Calculated properties

1. monoclinic zirconium(IV) oxide [P2_1/c], defect pair of Sc replacing Zr and Ta replacing Zr, charge +1, spin 1/2, about C1 symmetry, nucleus: O with 3 Zr at 2.05 to 2.20 Å, 2.71 Å from the atom with the most spin: r²SCAN on HSE06 geometries quadrupole coupling eQVzz/h of ¹⁷O -1.66 MHz, net spin on the atom (in its Voronoi cell) 0.071 electrons
2. anatase titanium(IV) oxide [I4_1/amd], defect pair of Y replacing Ti and Y replacing Ti, charge -1, spin 1/2, about C1 symmetry, nucleus: O with 3 Ti at 1.91 to 1.99 Å, 2.6 Å from the atom with the most spin: DD-PBE0 on HSE06 geometries (remark: the sign means little, as η is near 1) quadrupole coupling eQVzz/h of ¹⁷O 1.14 MHz
3. alpha-aluminum(III) oxide, S replacing O, charge +1, spin 1/2, about C2 symmetry, nucleus: O with 4 Al at 1.87 to 2.00 Å, 2.67 Å from the atom with the most spin, mean of 2 alike: r²SCAN on HSE06 geometries (remark: this charge is never the stable one) quadrupole coupling eQVzz/h of ¹⁷O 2.36 MHz, net spin on the atom (in its Voronoi cell) 0.045 electrons
4. tetragonal strontium titanium trioxide [I4/mcm], Au replacing Ti, charge 0, spin 1/2, about C1 symmetry, nucleus: O with 1 Ti at 1.83 Å, 1 Au at 2.15 Å and 3 Sr at 2.56 to 2.80 Å, 2.15 Å from the atom with the most spin: r²SCAN on HSE06 geometries (remark: this charge is never the stable one; some of the distortion may be the host's own) quadrupole coupling eQVzz/h of ¹⁷O -4.09 MHz, net spin on the atom (in its Voronoi cell) 0.170 electrons
5. hafnon (hafnium(IV) silicate), Cu replacing Hf, charge -2, spin 1/2, about C2v symmetry, nucleus: O with 1 Si at 1.61 Å, 1 Cu at 2.11 Å and 1 Hf at 2.17 Å, 2.11 Å from the atom with the most spin, mean of 2 alike: HSE06 (remark: the sign means little, as η is near 1) quadrupole coupling eQVzz/h of ¹⁷O 3.22 MHz, field-gradient asymmetry η 0.93
6. ZrSiO4 [I41/amd], Al on Si's site next to interstitial H, charge +1, spin 1/2, about C1 symmetry, nucleus: O with 1 Si at 1.63 Å and 2 Zr at 2.12 to 2.33 Å, 2.85 Å from the atom with the most spin: HSE06 (remark: the sign means little, as η is near 1) quadrupole coupling eQVzz/h of ¹⁷O 2.85 MHz, field-gradient asymmetry η 0.96
7. zinc monoxide (ZnO), defect pair of Cu replacing Zn and Li replacing Zn, charge -1, spin 1/2, about Cs symmetry, nucleus: O with 3 Zn at 1.96 to 1.97 Å and 1 Cu at 2.01 Å, 2.01 Å from the atom with the most spin, mean of 2 alike: PBEsol on HSE06 geometries (remark: the sign means little, as η is near 1) quadrupole coupling eQVzz/h of ¹⁷O 0.74 MHz
8. HfZrO4 [Pc], Si on Hf's site next to a vacancy of O, polar orthorhombic phase, Hf and Zr in alternate (001) planes, charge -1, spin 1/2, on the O site with 2 Hf and 1 Zr at a mean 2.11 Å, about C1 symmetry, nucleus: O with 1 Si at 1.73 Å, 1 Hf at 2.09 Å and 1 Zr at 2.28 Å, 1.73 Å from the atom with the most spin: r²SCAN on HSE06 geometries (remark: the sign means little, as η is near 1) quadrupole coupling eQVzz/h of ¹⁷O -2.83 MHz
9. cubic Y2O3 [Ia-3], Al on Y's site next to Hf on Y's site, charge 0, spin 1/2, on the Y site with 6 O at a mean 2.28 Å and the Y site with 6 O at a mean 2.28 Å, about C1 symmetry, nucleus: O with 4 Y at 2.23 to 2.31 Å, 4.09 Å from the atom with the most spin: PBEsol on HSE06 geometries (remark: the sign means little, as η is near 1) quadrupole coupling eQVzz/h of ¹⁷O -0.86 MHz
10. c-diindium trioxide, defect pair of Ti replacing In and interstitial O, charge +2, spin 1/2, on the In site with 6 O at a mean 2.19 Å, about C1 symmetry, nucleus: O with 1 O at 1.31 Å, 1 Ti at 2.13 Å and 1 In at 2.27 Å, part of the defect and with the most spin: PBEsol on HSE06 geometries (remark: the sign means little, as η is near 1) quadrupole coupling eQVzz/h of ¹⁷O -12.9 MHz
11. magnesium monoxide (MgO), defect pair of Ti replacing Mg and a vacant Mg site, charge -1, spin 1/2, about Cs symmetry, nucleus: O with 1 Ti at 1.95 Å and 4 Mg at 2.01 to 2.15 Å, 1.95 Å from the atom with the most spin: r²SCAN on HSE06 geometries quadrupole coupling eQVzz/h of ¹⁷O 1.34 MHz, net spin on the atom (in its Voronoi cell) -0.004 electrons
12. hexagonal La2O3 [P-3m1], Fe on La's site, charge +3, spin 2, about C1 symmetry, nucleus: O with 1 Fe at 1.73 Å and 3 La at 2.65 to 2.79 Å, 1.73 Å from the atom with the most spin: r²SCAN on HSE06 geometries (remark: this charge is never the stable one; a lower, rearranged state exists; the sign means little, as η is near 1) quadrupole coupling eQVzz/h of ¹⁷O -1.75 MHz
13. rutile tin(IV) oxide, Sc replacing Sn, charge +1, spin 1, about C2v symmetry, nucleus: O with 2 Sn at 2.18 Å and 1 Sc at 2.27 Å, with the most spin, mean of 2 alike: r²SCAN on HSE06 geometries quadrupole coupling eQVzz/h of ¹⁷O -10.8 MHz, net spin on the atom (in its Voronoi cell) 0.752 electrons
14. beta-Ga2O3 [C2/m], Au on Ga's site, charge +1, spin 1/2, on the Ga site with 6 O at a mean 2.00 Å, about C1 symmetry, nucleus: O with 3 Ga at 1.92 to 2.15 Å and 1 Au at 2.03 Å, 2.03 Å from the atom with the most spin: r²SCAN on HSE06 geometries quadrupole coupling eQVzz/h of ¹⁷O -5.70 MHz, net spin on the atom (in its Voronoi cell) 0.028 electrons
15. h-boron nitride, defect pair of Mg replacing B and O replacing N, at the measured lattice, charge -1, spin 1/2, about Cs symmetry, nucleus: O with 2 B at 1.40 to 1.41 Å and 1 Mg at 2.01 Å, part of the defect, 3.48 Å from the atom with the most spin: r²SCAN on HSE06 geometries quadrupole coupling eQVzz/h of ¹⁷O -5.79 MHz, net spin on the atom (in its Voronoi cell) 0.036 electrons
16. alpha-quartz silicon(IV) oxide, defect pair of Ge replacing Si and Cu in an interstitial position, charge +2, spin 1/2, about C1 symmetry, nucleus: O with 2 Si at 1.63 to 1.66 Å, 2.46 Å from the atom with the most spin: r²SCAN on HSE06 geometries quadrupole coupling eQVzz/h of ¹⁷O -4.55 MHz, net spin on the atom (in its Voronoi cell) 0.018 electrons
17. C [Fd-3m], Be on C's site next to O on C's site, charge -1, spin 1/2, about Cs symmetry, nucleus: O with 2 C at 1.45 Å and 1 Be at 1.62 Å, part of the defect, 2.07 Å from the atom with the most spin: r²SCAN on HSE06 geometries (remark: the sign means little, as η is near 1) quadrupole coupling eQVzz/h of ¹⁷O -11.0 MHz
18. monoclinic HfO2 [P21/c], Sn on Hf's site next to interstitial O, charge +1, spin 1/2, about C1 symmetry, nucleus: O with 1 O at 1.37 Å and 2 Hf at 2.16 to 2.55 Å, part of the defect and with the most spin: r²SCAN on HSE06 geometries (remark: the sign means little, as η is near 1) quadrupole coupling eQVzz/h of ¹⁷O 13.5 MHz
19. alpha-quartz germanium(IV) oxide [P3_121], S replacing O, charge +1, spin 1/2, about C1 symmetry, nucleus: O with 2 Ge at 1.74 to 1.75 Å, 2.94 Å from the atom with the most spin: r²SCAN on HSE06 geometries (remark: a lower, rearranged state exists) quadrupole coupling eQVzz/h of ¹⁷O -7.30 MHz, net spin on the atom (in its Voronoi cell) 0.028 electrons